DFT results

When HfCs<sub>2</sub>F<sub>6</sub> (#164) is calculated with revPBE+D3 (remark: the highest polar mode's), the zone-centre transverse optical phonon frequency is 441 cm⁻¹.

In the lab, YbTe (Fm-3m) shows a zone-centre TO phonon of 98 cm⁻¹ (IR). We ran DFT-PBE on YbTe (Fm-3m) and found that its zone-centre transverse optical phonon frequency is 111 cm⁻¹.

In experiments on ZnS (F-43m), the zone-centre TO phonon is 273 cm⁻¹ (cubic, 298 K, infrared absorption). When zinc-blende ZnS (F-43m) is calculated with BEEF-vdW, the zone-centre transverse optical phonon frequency is 252 cm⁻¹.

We ran RPBE on anatase TiO<sub>2</sub> (remark: the highest polar mode's) and found that its zone-centre transverse optical phonon frequency is 377 cm⁻¹.

In the lab, PbTe (Fm-3m) shows a zone-centre TO phonon of 32 cm⁻¹. We ran PET-OMat, harmonic, on a structure that the potential relaxed and DFT didn't on rock-salt PbTe (#225) (remark: negative for an imaginary frequency, though too near zero to be told from a real one) and found that its zone-centre transverse optical phonon frequency is -7.58 cm⁻¹.

Experimentally, BaO (Fm-3m) has a zone-centre TO phonon of 146 cm⁻¹. We ran AM05 on B1 BaO and found that its zone-centre transverse optical phonon frequency is 62.2 cm⁻¹.

As measured, BaF2 (Fm-3m) has a zone-centre TO phonon of 189 cm⁻¹ (infrared absorption maximum). When cubic BaF<sub>2</sub> (#225) is calculated with SCAN, the zone-centre transverse optical phonon frequency is 189 cm⁻¹.

Measurements on CdF2 (Fm-3m) find a zone-centre TO phonon of 206 cm⁻¹ (fluorite, 298 K). When fluorite CdF<sub>2</sub> is calculated with LAK, the zone-centre transverse optical phonon frequency is 230 cm⁻¹.

Measurements on AlP (F-43m) find a zone-centre TO phonon of 439 cm⁻¹ (sphalerite, 298 K). When zinc-blende AlP is calculated with PBE+D3, the zone-centre transverse optical phonon frequency is 442 cm⁻¹.

When scheelite WSrO<sub>4</sub> (#88) is calculated with DFT-r2SCAN (remark: the highest polar mode's), the zone-centre transverse optical phonon frequency is 818 cm⁻¹.

When WNiO<sub>4</sub> (#13) is calculated with r2SCAN+rVV10 (remark: the highest polar mode's), the zone-centre transverse optical phonon frequency is 852 cm⁻¹.

We ran DFT-PBE on delafossite CuLaO<sub>2</sub> (remark: the highest polar mode's) and found that its zone-centre transverse optical phonon frequency is 586 cm⁻¹.

We ran DFT-HSE06 on ilmenite-type TiCoO<sub>3</sub> (remark: the highest polar mode's) and found that its zone-centre transverse optical phonon frequency is 700 cm⁻¹.

Experimentally, TlCl (Pm-3m) has a zone-centre TO phonon of 63 cm⁻¹ (infrared reflectivity oscillator fit). We ran optB88-vdW on CsCl-type TlCl and found that its zone-centre transverse optical phonon frequency is 56.5 cm⁻¹.

When ferroelectric Nb<sub>2</sub>Bi<sub>2</sub>SrO<sub>9</sub> is calculated with DFT-PBEsol (remark: the highest polar mode's), the zone-centre transverse optical phonon frequency is 869 cm⁻¹.

In the lab, CaSe (Fm-3m) shows a zone-centre TO phonon of 168 cm⁻¹. When rock-salt CaSe is calculated with DFT-r2SCAN, the zone-centre transverse optical phonon frequency is 179 cm⁻¹.

As measured, HgTe (F-43m) has a zone-centre TO phonon of 14.6 meV (zincblende, 4 K). We ran BEEF-vdW on coloradoite (HgTe) and found that its zone-centre transverse optical phonon frequency is 89.7 cm⁻¹.

We ran r2SCAN+D3 on Ti<sub>3</sub>Na<sub>2</sub>O<sub>7</sub> (#11) (remark: the highest polar mode's) and found that its zone-centre transverse optical phonon frequency is 920 cm⁻¹.

When layered LiCoO2 (R-3m) is calculated with RPBE (remark: the highest polar mode's), the zone-centre transverse optical phonon frequency is 512 cm⁻¹.

When CsI (Pm-3m) is measured, the zone-centre TO phonon is 64.2 cm⁻¹ (CsCl type, infrared absorption). We ran SCAN on B2 CsI and found that its zone-centre transverse optical phonon frequency is 59.0 cm⁻¹.

When cubic perovskite ZrBaO<sub>3</sub> is calculated with SCAN (remark: the highest polar mode's), the zone-centre transverse optical phonon frequency is 495 cm⁻¹.

Measurements on AgF (Fm-3m) find a zone-centre TO phonon of 5.1 THz (NaCl structure). We ran rev-vdW-DF2 on rock-salt AgF (Fm-3m) and found that its zone-centre transverse optical phonon frequency is 182 cm⁻¹.

In experiments on GaAs (F-43m), the zone-centre TO phonon is 273 cm⁻¹ (zinc blende, infrared lattice spectra). When GaAs is calculated with rVV10, the zone-centre transverse optical phonon frequency is 247 cm⁻¹.

When TmPO<sub>4</sub> (#141) is calculated with HSEsol (remark: the highest polar mode's), the zone-centre transverse optical phonon frequency is 1099 cm⁻¹.